{"formula": "CH3NC(CH2)NCH3* dissociation to CH3NCNCH3* and CH2* on Si-precovered, Si-terminated CoSi2(111) (16.1 added atoms/nm²)", "case": "1.12 nm² surface supercell", "xc": "rev-vdW-DF2", "remark": "this method missed its lab check on clean surfaces' barriers; the barrier may be too high, as the path starts above the reactants' lowest state; the surface itself rearranges", "activation barrier from the adsorbed reactant [eV]": 1.94, "reverse activation barrier from the separately adsorbed products [eV]": 0.82}
{"formula": "reaction iPr-amd* → CH3CH(CH3)NCCH3* + CH3CH(CH3)N* on Ni/Si-terminated NiSi(111)", "case": "iPr-amd: N,N'-diisopropylacetamidinate", "xc": "optB88-vdW//rev-vdW-DF2", "remark": "the same calculation in rev-vdW-DF2 missed its lab check", "activation barrier from the adsorbed reactant [eV]": 0.48}
{"formula": "reaction Rh(acac)(cod)* → Rh(cod)* + acac* on Rh(111) precovered with 5.1 H per nm²", "case": "1.57 nm² cell, acac: acetylacetonate, cod: 1,5-cyclooctadiene", "xc": "optB88-vdW//rev-vdW-DF2", "remark": "the same calculation in rev-vdW-DF2 missed its lab check on clean surfaces' barriers; DFT didn't follow the whole path; an earlier saddle may be higher", "activation barrier from the adsorbed reactant [eV]": 0.35, "energy of the transition state relative to the gas-phase reactant [eV]": -2.31}
{"formula": "CHNH* → CNH* + H* on the Sc/Si-terminated ScSi(010) surface (lattice constants c < a < b)", "xc": "optB88-vdW//rev-vdW-DF2", "remark": "the same calculation in rev-vdW-DF2 missed its lab check", "activation barrier from the adsorbed reactant [eV]": 0.87}
{"formula": "decomposition of adsorbed IrO(chd) to adsorbed IrO and adsorbed 1,3-cyclohexadiene on Ir(211)", "case": "chd: 1,3-cyclohexadiene", "xc": "RPBE//rev-vdW-DF2", "remark": "DFT didn't follow the whole path", "activation barrier from the adsorbed reactant [eV]": 0.09}
{"formula": "CH3N(CH3)CHC(CH3)O* → CH3N(CH)CH3* + CH3CO* over Ni-terminated δ-Ni2Si (100) (b < a < c)", "xc": "RPBE//rev-vdW-DF2", "activation barrier from the adsorbed reactant [eV]": 1.03}
{"formula": "CH3CH2C* dissociation to CH3CHC* + H* at the (111) surface of nickel", "xc": "r2SCAN+rVV10//rev-vdW-DF2", "remark": "the same calculation in rev-vdW-DF2 missed its lab check", "activation barrier from the adsorbed reactant [eV]": 0.74}
{"formula": "AlH(CH3)Br dissociation into AlHBr and CH3 on the Al-terminated (110) surface of γ-TiAl", "xc": "RPBE//rev-vdW-DF2", "activation barrier from the adsorbed reactant [eV]": 0.42, "energy of the transition state relative to the gas-phase reactant [eV]": -0.79}
{"formula": "reaction MoN* → Mo* + N* on Mo/N-terminated β-Mo2N(001)", "xc": "rev-vdW-DF2", "remark": "this method missed its lab check; the saddle has no imaginary mode on a rigid slab; the barrier may be too low, as DFT didn't follow the whole path", "activation barrier from the adsorbed reactant [eV]": 1.04}
{"formula": "the reaction CHCHCCHO* → CHCHCCO* + H* on Cu(111)", "xc": "rev-vdW-DF2", "remark": "this method missed its lab check", "activation barrier from the adsorbed reactant [eV]": 0.98}
{"formula": "CHOH* → COH* + H* on Al/Sc-terminated Al3Sc(111)", "xc": "RPBE//rev-vdW-DF2", "activation barrier from the adsorbed reactant [eV]": 1.29}
{"formula": "the reaction MoO2* → MoO* + O* on Mo(110)", "xc": "r2SCAN+rVV10//rev-vdW-DF2", "remark": "the same calculation in rev-vdW-DF2 missed its lab check; the saddle has no imaginary mode on a rigid slab; an earlier saddle may be higher", "activation barrier from the adsorbed reactant [eV]": 0.17}